{"formula": "CuO₆Se₂Sr", "sg": "C2/c, no. 15", "xc": "r2SCAN meta-GGA", "√⟨u²⟩ per Cartesian component for Sr at 0 K [Å]": 0.043, "√⟨u²⟩ per Cartesian component for Cu at 0 K [Å]": 0.044, "√⟨u²⟩ per Cartesian component for Se at 0 K [Å]": 0.041, "√⟨u²⟩ per Cartesian component for O at 0 K [Å]": 0.064}
{"formula": "CdZn2S3", "sg": "Cc", "xc": "r2SCAN meta-GGA", "√⟨u²⟩ per Cartesian component for Cd at 0 K [Å]": 0.045, "√⟨u²⟩ per Cartesian component for Zn at 0 K [Å]": 0.048, "√⟨u²⟩ per Cartesian component for S at 0 K [Å]": 0.050}
{"formula": "orthorhombic Lu₂O₁₂W₃", "xc": "r2SCAN meta-GGA", "√⟨u²⟩ per Cartesian component for Lu at 0 K [Å]": 0.033, "√⟨u²⟩ per Cartesian component for W at 0 K [Å]": 0.034, "√⟨u²⟩ per Cartesian component for O at 0 K [Å]": 0.072}
{"formula": "Cd₄MgTe₅", "sg": "R3m, no. 160", "xc": "r2SCAN+rVV10", "√⟨u²⟩ per Cartesian component for Mg at 0 K [Å]": 0.064, "√⟨u²⟩ per Cartesian component for Cd at 0 K [Å]": 0.049, "√⟨u²⟩ per Cartesian component for Te at 0 K [Å]": 0.044}
{"formula": "Cu₂S₂Se₂SiZn", "sg": "Fmm2, no. 42", "xc": "r2SCAN meta-GGA", "√⟨u²⟩ per Cartesian component for Cu at 0 K [Å]": 0.052, "√⟨u²⟩ per Cartesian component for Zn at 0 K [Å]": 0.049, "√⟨u²⟩ per Cartesian component for Si at 0 K [Å]": 0.048, "√⟨u²⟩ per Cartesian component for Se at 0 K [Å]": 0.041, "√⟨u²⟩ per Cartesian component for S at 0 K [Å]": 0.049}
{"formula": "hexagonal ILiO₃", "xc": "r2SCAN meta-GGA", "√⟨u²⟩ per Cartesian component for Li at 0 K [Å]": 0.090, "√⟨u²⟩ per Cartesian component for I at 0 K [Å]": 0.036, "√⟨u²⟩ per Cartesian component for O at 0 K [Å]": 0.065}
{"formula": "Fe(SO4)F", "sg": "C2/c", "xc": "r2SCAN+U", "√⟨u²⟩ per Cartesian component for Fe at 0 K [Å]": 0.041, "√⟨u²⟩ per Cartesian component for S at 0 K [Å]": 0.040, "√⟨u²⟩ per Cartesian component for O at 0 K [Å]": 0.062, "√⟨u²⟩ per Cartesian component for F at 0 K [Å]": 0.063}
{"formula": "AgBaF₆Pd", "sg": "P1, no. 1", "xc": "r2SCAN meta-GGA", "√⟨u²⟩ per Cartesian component for Ag at 0 K [Å]": 0.056, "√⟨u²⟩ per Cartesian component for Ba at 0 K [Å]": 0.039, "√⟨u²⟩ per Cartesian component for Pd at 0 K [Å]": 0.037, "√⟨u²⟩ per Cartesian component for F at 0 K [Å]": 0.069}
{"formula": "GeSiS4", "sg": "I-4", "xc": "r2SCAN meta-GGA", "√⟨u²⟩ per Cartesian component for Ge at 0 K [Å]": 0.042, "√⟨u²⟩ per Cartesian component for Si at 0 K [Å]": 0.049, "√⟨u²⟩ per Cartesian component for S at 0 K [Å]": 0.055}
{"formula": "BiScSe₃", "sg": "R3m, no. 160", "xc": "r2SCAN+rVV10", "√⟨u²⟩ per Cartesian component for Bi at 0 K [Å]": 0.036, "√⟨u²⟩ per Cartesian component for Sc at 0 K [Å]": 0.048, "√⟨u²⟩ per Cartesian component for Se at 0 K [Å]": 0.043}
{"formula": "Mg2Zn3SeS4", "sg": "I-4m2", "xc": "r2SCAN meta-GGA", "√⟨u²⟩ per Cartesian component for Mg at 0 K [Å]": 0.059, "√⟨u²⟩ per Cartesian component for Zn at 0 K [Å]": 0.048, "√⟨u²⟩ per Cartesian component for Se at 0 K [Å]": 0.046, "√⟨u²⟩ per Cartesian component for S at 0 K [Å]": 0.051}
{"formula": "Cu2ZnGeTeS3", "sg": "Cm", "xc": "r2SCAN meta-GGA", "√⟨u²⟩ per Cartesian component for Cu at 0 K [Å]": 0.052, "√⟨u²⟩ per Cartesian component for Zn at 0 K [Å]": 0.049, "√⟨u²⟩ per Cartesian component for Ge at 0 K [Å]": 0.041, "√⟨u²⟩ per Cartesian component for Te at 0 K [Å]": 0.038, "√⟨u²⟩ per Cartesian component for S at 0 K [Å]": 0.050}
{"formula": "As₃Ge₂Mg₂P", "sg": "C2, no. 5", "xc": "r2SCAN meta-GGA", "√⟨u²⟩ per Cartesian component for Mg at 0 K [Å]": 0.061, "√⟨u²⟩ per Cartesian component for Ge at 0 K [Å]": 0.042, "√⟨u²⟩ per Cartesian component for As at 0 K [Å]": 0.043, "√⟨u²⟩ per Cartesian component for P at 0 K [Å]": 0.051}
{"formula": "Au₂BaSSe₃Sn", "sg": "P1, no. 1", "xc": "r2SCAN+rVV10", "√⟨u²⟩ per Cartesian component for Ba at 0 K [Å]": 0.048, "√⟨u²⟩ per Cartesian component for Au at 0 K [Å]": 0.042, "√⟨u²⟩ per Cartesian component for Sn at 0 K [Å]": 0.041, "√⟨u²⟩ per Cartesian component for Se at 0 K [Å]": 0.047, "√⟨u²⟩ per Cartesian component for S at 0 K [Å]": 0.057}
{"formula": "CuAlSe2", "sg": "R3m", "xc": "r2SCAN meta-GGA", "√⟨u²⟩ per Cartesian component for Cu at 0 K [Å]": 0.059, "√⟨u²⟩ per Cartesian component for Al at 0 K [Å]": 0.055, "√⟨u²⟩ per Cartesian component for Se at 0 K [Å]": 0.044}
{"formula": "AtBaNiO₆", "sg": "C2, no. 5", "xc": "r2SCAN+U", "√⟨u²⟩ per Cartesian component for Ba at 0 K [Å]": 0.039, "√⟨u²⟩ per Cartesian component for Ni at 0 K [Å]": 0.038, "√⟨u²⟩ per Cartesian component for At at 0 K [Å]": 0.028, "√⟨u²⟩ per Cartesian component for O at 0 K [Å]": 0.060}
{"formula": "Cu₂HgSeSiTe₃", "sg": "Cm, no. 8", "xc": "r2SCAN+rVV10", "√⟨u²⟩ per Cartesian component for Cu at 0 K [Å]": 0.053, "√⟨u²⟩ per Cartesian component for Hg at 0 K [Å]": 0.045, "√⟨u²⟩ per Cartesian component for Si at 0 K [Å]": 0.050, "√⟨u²⟩ per Cartesian component for Te at 0 K [Å]": 0.039, "√⟨u²⟩ per Cartesian component for Se at 0 K [Å]": 0.044}
{"formula": "BaCrO₆Te", "sg": "C2, no. 5", "xc": "r2SCAN meta-GGA", "√⟨u²⟩ per Cartesian component for Ba at 0 K [Å]": 0.039, "√⟨u²⟩ per Cartesian component for Cr at 0 K [Å]": 0.039, "√⟨u²⟩ per Cartesian component for Te at 0 K [Å]": 0.031, "√⟨u²⟩ per Cartesian component for O at 0 K [Å]": 0.058}
{"formula": "CrMoSe₄", "sg": "P6̄m2, no. 187", "xc": "r2SCAN+rVV10", "√⟨u²⟩ per Cartesian component for Cr at 0 K [Å]": 0.042, "√⟨u²⟩ per Cartesian component for Mo at 0 K [Å]": 0.032, "√⟨u²⟩ per Cartesian component for Se at 0 K [Å]": 0.039}
{"formula": "La2MnAgAs2O2", "sg": "P-4m2", "xc": "r2SCAN meta-GGA", "√⟨u²⟩ per Cartesian component for La at 0 K [Å]": 0.034, "√⟨u²⟩ per Cartesian component for Mn at 0 K [Å]": 0.047, "√⟨u²⟩ per Cartesian component for Ag at 0 K [Å]": 0.046, "√⟨u²⟩ per Cartesian component for As at 0 K [Å]": 0.045, "√⟨u²⟩ per Cartesian component for O at 0 K [Å]": 0.058}
{"formula": "BaRuSbO6", "sg": "P312", "xc": "r2SCAN meta-GGA", "√⟨u²⟩ per Cartesian component for Ba at 0 K [Å]": 0.039, "√⟨u²⟩ per Cartesian component for Ru at 0 K [Å]": 0.032, "√⟨u²⟩ per Cartesian component for Sb at 0 K [Å]": 0.032, "√⟨u²⟩ per Cartesian component for O at 0 K [Å]": 0.057}
{"formula": "Ag₂Al₂SeTe₃", "sg": "C2, no. 5", "xc": "r2SCAN+rVV10", "√⟨u²⟩ per Cartesian component for Ag at 0 K [Å]": 0.054, "√⟨u²⟩ per Cartesian component for Al at 0 K [Å]": 0.055, "√⟨u²⟩ per Cartesian component for Te at 0 K [Å]": 0.042, "√⟨u²⟩ per Cartesian component for Se at 0 K [Å]": 0.046}
{"formula": "NbP2S6", "sg": "P1", "xc": "r2SCAN+rVV10", "√⟨u²⟩ per Cartesian component for Nb at 0 K [Å]": 0.041, "√⟨u²⟩ per Cartesian component for P at 0 K [Å]": 0.047, "√⟨u²⟩ per Cartesian component for S at 0 K [Å]": 0.056}
{"formula": "gamma-HMnO₂", "xc": "r2SCAN+U", "√⟨u²⟩ per Cartesian component for Mn at 0 K [Å]": 0.039, "√⟨u²⟩ per Cartesian component for O at 0 K [Å]": 0.055, "√⟨u²⟩ per Cartesian component for H at 0 K [Å]": 0.117}
{"formula": "Ag2SeS3", "sg": "Cc", "xc": "r2SCAN meta-GGA", "√⟨u²⟩ per Cartesian component for Ag at 0 K [Å]": 0.058, "√⟨u²⟩ per Cartesian component for Se at 0 K [Å]": 0.046, "√⟨u²⟩ per Cartesian component for S at 0 K [Å]": 0.058}
{"formula": "Se₂Te", "sg": "C2, no. 5", "xc": "r2SCAN+rVV10", "√⟨u²⟩ per Cartesian component for Te at 0 K [Å]": 0.042, "√⟨u²⟩ per Cartesian component for Se at 0 K [Å]": 0.048}
{"formula": "Cu2HgSiSe3S", "sg": "Cm", "xc": "r2SCAN meta-GGA", "√⟨u²⟩ per Cartesian component for Cu at 0 K [Å]": 0.055, "√⟨u²⟩ per Cartesian component for Hg at 0 K [Å]": 0.044, "√⟨u²⟩ per Cartesian component for Si at 0 K [Å]": 0.048, "√⟨u²⟩ per Cartesian component for Se at 0 K [Å]": 0.043, "√⟨u²⟩ per Cartesian component for S at 0 K [Å]": 0.051}
{"formula": "PdVO4", "sg": "I41md", "xc": "r2SCAN meta-GGA", "√⟨u²⟩ per Cartesian component for Pd at 0 K [Å]": 0.028, "√⟨u²⟩ per Cartesian component for V at 0 K [Å]": 0.043, "√⟨u²⟩ per Cartesian component for O at 0 K [Å]": 0.053}
{"formula": "Ag2Ga2Te3S", "sg": "C2", "xc": "r2SCAN+rVV10", "√⟨u²⟩ per Cartesian component for Ag at 0 K [Å]": 0.054, "√⟨u²⟩ per Cartesian component for Ga at 0 K [Å]": 0.046, "√⟨u²⟩ per Cartesian component for Te at 0 K [Å]": 0.041, "√⟨u²⟩ per Cartesian component for S at 0 K [Å]": 0.054}
{"formula": "Mg4HgS5", "sg": "R3m", "xc": "r2SCAN meta-GGA", "√⟨u²⟩ per Cartesian component for Mg at 0 K [Å]": 0.060, "√⟨u²⟩ per Cartesian component for Hg at 0 K [Å]": 0.048, "√⟨u²⟩ per Cartesian component for S at 0 K [Å]": 0.055}
{"formula": "F₆KLiTi", "sg": "P312, no. 149", "xc": "r2SCAN meta-GGA", "√⟨u²⟩ per Cartesian component for K at 0 K [Å]": 0.065, "√⟨u²⟩ per Cartesian component for Li at 0 K [Å]": 0.093, "√⟨u²⟩ per Cartesian component for Ti at 0 K [Å]": 0.047, "√⟨u²⟩ per Cartesian component for F at 0 K [Å]": 0.072}
{"formula": "NiP2S6", "sg": "C2", "xc": "r2SCAN+rVV10", "√⟨u²⟩ per Cartesian component for Ni at 0 K [Å]": 0.042, "√⟨u²⟩ per Cartesian component for P at 0 K [Å]": 0.047, "√⟨u²⟩ per Cartesian component for S at 0 K [Å]": 0.055}